Calculated properties

HSEsol predicts that hexagonal NiB2 (P63/mmc) has an average volume per atom of 7.7 Å3/atom.
PBEsol predicts that orthorhombic Ca3SSe2 (Immm) has a largest normal-mode wavenumber at the simulation cell's Brillouin-zone center of 263.0 cm^-1.
PBEsol predicts that hexagonal Ti6RhTe2 (P-62m) has a bulk modulus K of 136 GPa.
SevenNet-0 (machine-learned potential) predicts that monoclinic CuCd2InSe4 (Cm) (under biaxial strain of -1% in the (010) plane) has an average volume per atom of 27.5 Å3/atom.
PBEsol predicts that monoclinic Na2TlGaSe6 (Cm) has an average volume per atom of 25.3 Å3/atom.
MACE-MPA-0+D3(BJ) (machine-learned potential) gives orthorhombic LaAgTe2 (P212121) an E_f of -0.97 eV atom⁻¹.
HSE06 predicts that cubic MgTiRuIr (F-43m) has a bulk modulus K of 206 GPa.
r2SCAN+D3(BJ) gives Mg2Cd2S3Se (Cm) a mean electronic dielectric constant ε∞ of 4.639 and a direction-averaged n(0) of 2.154.
r2SCAN+D4 predicts that Si3C2 (Cm) (-1.6% biaxial strain in the (001) plane) has an electronic DOS in a window of about ±0.2 eV centered on the Fermi energy of 0.129 states/eV per atom.
PBEsol predicts that tetragonal CaMgAu2 (P4/mmm) (strained +3.6% in shear between [100] and [001]) has an electronic DOS in a window of about ±0.2 eV centered on the Fermi energy of 0.392 states/eV per atom, an average Fermi velocity of 8.281 10⁵ m/s, an E_strained − E_unstrained of 2.297 meV per atom and a shear component of the stress tensor of 1.086 GPa.
HSEsol gives rhombohedral Sr3Ta2O8 (R-3m) a calculated band gap of 5.61 eV.
HSE06 gives AuMnS2 (R-3m) (remark: doubtful: it relaxed to a cell whose proportions differ from the given one's by over 8%) a net magnetization of 1.00 μ_B/atom.